Computed values

| Crystal | Symmetry | Case | Theory | Theoretical E_g (direct) [eV] |
|---|---|---|---|---|
| Ca4Mg4Si3Ge | I4mm, tetragonal | +0.5% isotropic strain within the (001) plane | r2SCAN0 | 1.248 |
| Ga5H9 | I4mm | at 1 GPa | rev-vdW-DF2 | 1.996 |
| Ta2MoO8 | Cmm2, orthorhombic | at 15 GPa | DFT-r2SCAN | 2.076 |
| Cu2B2S2TeSe | C2 | - | DD-RSH-CAM+SOC | 2.299 |